Simulation summary

* monoclinic Ag2Ga2Se3S in C2, 300 K: r2SCAN meta-GGA frequency below which heat is carried in 100 nm grains (50%) 40 cm-1, frequency below which heat is carried in 100 nm grains (90%) 150 cm-1
* monoclinic LaBiO2Se in P21/m: r2SCAN meta-GGA static dielectric constant 29